With r2SCAN+rVV10, we obtain for a W monomer at a close-packed step on Ir(100) (remark: this method missed its lab check on barriers; the adatom is metastable, as it's lower once it enters or rearranges the surface) a diffusion barrier for hops on the terrace above the step of 1.741 eV, an activation energy for adatom hopping along the foot of the step of 1.285 eV, a descent saddle-point energy for the hop mechanism, relative to the upper-edge adsorption site of 2.099 eV, a ΔE_ES for the hopping mechanism, E_TS(descent) − E_TS(terrace) of 0.670 eV, an exchange barrier for interlayer transport down the step, measured from the upper-edge site of 1.113 eV and a saddle-point energy for step descent by exchange relative to the terrace-diffusion saddle point of -0.316 eV.